Calculated properties

At the PBEsol level, YP5 [P21/m] (+1.6% uniaxial strain along [010], other dimensions held) shows a softest optical mode frequency at q = 0 (negative if unstable) of 103.1 1/cm.

According to r2SCAN, orthorhombic Sn2SiGe2 [Imm2] has an average volume per atom of 26.8 Å3/atom.

According to Stillinger-Weber (force field), tetragonal Cd4HgSeTe4 [I-4] (+1.2% uniaxial strain parallel to [110]) (remark: without LO-TO splitting) has a highest phonon wavenumber at q = 0 (without LO–TO splitting) of 229 1/cm.

At the r2SCAN level, SrMgAu5 [I-4m2] shows an average volume per atom of 20.2 Å3/atom.

At the r2SCAN level, tetragonal CaPdPtGa2 [I-4m2] (in the CaPdCuGa2 lattice) shows a calculated band gap of 0.00 eV.

According to PBEsol, tetragonal TiNi4Al5 [P4/mmm] (in the CoNi4Al5 lattice) has a resistivity ρ at 300 K of 11.5 μΩ-cm.

According to PBEsol, orthorhombic bismuth metasilicate [Cmc21] (-1% (100) biaxial strain) (remark: without LO-TO splitting) has a highest phonon wavenumber at q = 0 (without LO–TO splitting) of 1011 1/cm.

According to r2SCAN+D3(BJ), rhombohedral Ba3Be3AsP2H3 [R3] has a calculated lowest direct bandgap of 2.275 eV.

According to r2SCAN, Co2PdSn4 [R-3m] (+2.25% biaxial strain in the (0001) plane, other dimensions held) has a softest optical mode frequency at q = 0 (negative if unstable) of 83.21 1/cm.

At the PBEsol level, hexagonal YZrNi4Al2 [P-6m2] (in the ScZrNi4Al2 lattice) shows an average DOS within approximately ±0.2 eV of the Fermi level of 0.707 states/eV per atom.

According to HSE06, cubic NiIn2 [Fm-3m] (-1% (001) biaxial strain) (remark: without LO-TO splitting) has a highest phonon wavenumber at q = 0 (without LO–TO splitting) of 185 1/cm.

At the TASK level, tetragonal BeZnS2 [P-4m2] shows a directionally averaged hole effective mass (harmonic mean) of 0.488 m_0.

According to r2SCAN, tetragonal CdZnSn2As4 [I-4] (pressure: 3 GPa) has a softest optical mode frequency at q = 0 (negative if unstable) of 48.32 1/cm.

According to r2SCAN+SOC, rhombohedral Li3AuCl4 [R3m] has a directionally averaged hole effective mass (harmonic mean) of 8.527 m_0.

At the PBEsol level, rhombohedral Cd3ZnSeTe3 [R3m] shows a C13 of 30.62 GPa, a C33 of 78.51 GPa, a C44 of 13.54 GPa, a Voigt-Reuss-Hill Poisson ratio ν_VRH of 0.342, a polycrystalline P-wave velocity of 3.390 km/s and a shear sound speed (polycrystalline) of 1.662 km/s.

According to HSE06, rhombohedral In4GaP2Sb3 [R3m] has a formation enthalpy of -0.22 eV per atom.

At the PET-OMat-S (machine-learned potential) level, monoclinic PbCdSn2Te4 [C2/m] shows a formation enthalpy of -0.32 eV per atom.

At the PBEsol level, tetragonal Sr2ZnSe2F2 [P-4m2] shows a softest optical mode frequency at q = 0 (negative if unstable) of 78.81 1/cm, a mean high-frequency relative permittivity of 4.990 and a mean long-wavelength refractive index of 2.234.

According to PBEsol, rhombohedral BaAgCl6 [R-3m] has an average volume per atom of 25.1 Å3/atom.

According to r2SCAN, BaSiS3 [C2/m] has a formation enthalpy of -1.56 eV per atom.

According to WC, trigonal Ga2NP [P3m1] (+2.4% (10-10) biaxial strain) (remark: doubtful: the average over energy may be far from the value at the Fermi level itself, and can even change the other way) has an average DOS within approximately ±0.2 eV of the Fermi level of 0.085 states/eV per atom.

According to HSE06, hexagonal HfZrCSe [P63mc] has an average DOS within approximately ±0.2 eV of the Fermi level of 0.168 states/eV per atom.

According to PBEsol, tetragonal In3BN2P2 [P-4m2] has an average volume per atom of 16.6 Å3/atom.

At the MACE-MPA-0 (machine-learned potential) level, orthorhombic Hf2W2CN2 [Imm2] shows a bulk modulus of 271 GPa.

At the HSE06 level, Al3GaSb2Bi2 [Fmm2] shows a calculated band gap of 0.76 eV.

According to PBEsol, ZrTiCo2Cu2In2 [P-4m2] has an average volume per atom of 14.7 Å3/atom.

According to HSE06, PdB [Cmcm] has an average DOS within approximately ±0.2 eV of the Fermi level of 0.256 states/eV per atom and an average band velocity magnitude at EF of 7.703 10⁵ m/s.

According to PBEsol, trigonal TlCdRhCl6 [P312] (under biaxial strain of +1% in the (10-10) plane, other dimensions fixed) (remark: without LO-TO splitting) has a highest phonon wavenumber at q = 0 (without LO–TO splitting) of 319 1/cm.

At the HISS level, tetragonal Ba2CaLaSb2 [P-4m2] (remark: doubtful: the average over energy may be far from the value at the Fermi level itself, and can even change the other way) shows an average DOS within approximately ±0.2 eV of the Fermi level of 1.209 states/eV per atom.

According to PBEsol, orthorhombic Ag3Al [Pmm2] (in the Ag3In lattice) (remark: doubtful: the cells may differ in a second way, such as a distortion that only some of them made, so their differences needn't come from the stated change) has a resistivity ρ at 300 K of 8.7 μΩ-cm. In the lab, unstrained Ag3Al (P4332) shows a resistivity of 36.4 μΩ cm (298 K, printed as conductivity).

According to rev-vdW-DF2, rhombohedral SnZnTe2 [R3m] has a bulk modulus of 22 GPa.

According to PET-OMAD-S (machine-learned potential), orthorhombic InGa2AlAs4 [Pmm2] (-0.8% (001) biaxial strain) has a softest optical mode frequency at q = 0 (negative if unstable) of 48.67 1/cm.